We ran DFT-LDA on TiIr (space group Pmma) and found that its density of states N(E) averaged over approximately EF ± 0.2 eV is 0.856 states/eV per atom and its Fermi-surface average of vF is 4.155 10⁵ m/s.
When AlZr (space group P4/nmm, tetragonal) (using the MgZr cell parameters) is calculated with LAK (remark: doubtful: it relaxed to a cell whose proportions differ from the given one's by over 8%), the density of states N(E) averaged over approximately EF ± 0.2 eV is 0.950 states/eV per atom and the Fermi-surface average of vF is 3.008 10⁵ m/s.
We ran WC on Sc3TiBi2P2 (space group P3m1, trigonal) and found that its density of states N(E) averaged over approximately EF ± 0.2 eV is 0.763 states/eV per atom.
We ran r²SCAN on Cs2RhClBr5 (space group I4mm) and found that its density of states N(E) averaged over approximately EF ± 0.2 eV is 0.778 states/eV per atom, its spin polarization around the Fermi energy is -80.58 %, its isotropic shear modulus μ (Hill approximation) is 5.16 GPa, its isotropic Young's modulus in the Voigt–Reuss–Hill (VRH) scheme is 13.53 GPa, its C11 is 21.74 GPa and its C12 is 5.24 GPa.
We ran WC on BaAgAl2Si (space group Imm2) and found that its density of states N(E) averaged over approximately EF ± 0.2 eV is 0.264 states/eV per atom.
We ran r²SCAN on ScMnAsO (space group P4/nmm, tetragonal) (biaxially strained by -0.5% in the (001) plane) and found that its density of states N(E) averaged over approximately EF ± 0.2 eV is 0.448 states/eV per atom, its spin polarization around the Fermi energy is 14.03 %, its maximum local spin moment is 3.624 μ_B, its E_strained − E_unstrained is 0.397 meV per atom and its mean biaxial stress (tension positive) is -0.815 GPa.
When MoAu5 (space group Cmmm, orthorhombic) is calculated with HSE (remark: not the ground state), the density of states N(E) averaged over approximately EF ± 0.2 eV is 0.311 states/eV per atom, the spin polarization around the Fermi energy is -7.58 % and the maximum local spin moment is 3.020 μ_B.
When SrLaYAg (space group P4mm, tetragonal) is calculated with optPBE-vdW, the density of states N(E) averaged over approximately EF ± 0.2 eV is 1.303 states/eV per atom and the Fermi-surface average of vF is 2.405 10⁵ m/s.
When BaMg3La2 (space group P4/mmm, tetragonal) (-3% strain applied along the [110] axis) is calculated with r2SCAN+D3(BJ)-ATM+SOC, the density of states N(E) averaged over approximately EF ± 0.2 eV is 0.884 states/eV per atom, the E_strained − E_unstrained is 4.199 meV per atom and the stress along the uniaxial loading direction (positive for tension) is -1.358 GPa.
When VPtS2Se2 (space group P3m1, trigonal) is calculated with r2SCAN+D3(BJ)+SOC, the density of states N(E) averaged over approximately EF ± 0.2 eV is 0.399 states/eV per atom, the maximum local spin moment is 1.437 μ_B and the maximum absolute local orbital moment is 0.032 μ_B.
We ran BEEF-vdW on Zr2CoSi2 (space group Immm, orthorhombic) and found that its density of states N(E) averaged over approximately EF ± 0.2 eV is 0.648 states/eV per atom.
We ran PBEsol+SOC on RhNi2Sn (space group P4/mmm, tetragonal) and found that its density of states N(E) averaged over approximately EF ± 0.2 eV is 1.072 states/eV per atom, its maximum local spin moment is 0.210 μ_B and its maximum absolute local orbital moment is 0.018 μ_B.
We ran HSE on La2AgCd3 (space group P-6m2) (on the lattice of La2AgIn3) and found that its density of states N(E) averaged over approximately EF ± 0.2 eV is 0.947 states/eV per atom.
We ran r²SCAN on TiCo4Cu3 (space group I4/mmm, tetragonal) (remark: doubtful) and found that its density of states N(E) averaged over approximately EF ± 0.2 eV is 0.492 states/eV per atom, its spin polarization around the Fermi energy is -45.69 %, its isotropic shear modulus μ (Hill approximation) is 73.35 GPa, its isotropic Young's modulus in the Voigt–Reuss–Hill (VRH) scheme is 192.6 GPa, its C11 is 226.1 GPa and its C12 is 181.7 GPa.
We ran WC on CrN (space group P-6m2, hexagonal) (using the MoN cell parameters) and found that its density of states N(E) averaged over approximately EF ± 0.2 eV is 1.016 states/eV per atom, its Fermi-surface average of vF is 2.330 10⁵ m/s, its spin polarization around the Fermi energy is 37.07 % and its maximum local spin moment is 0.789 μ_B. In the lab, unstrained CrN (phase not stated) shows an ordered moment of 2.4 μB (for Cr, 77 K).
We ran r²SCAN on ZnGaSn (space group Fmmm, orthorhombic) and found that its density of states N(E) averaged over approximately EF ± 0.2 eV is 0.363 states/eV per atom, its polarization-averaged intraband plasma energy is 9.290 eV and its product of resistivity and electron mean free path, averaged over directions is 7.928 10⁻¹⁶ Ω m².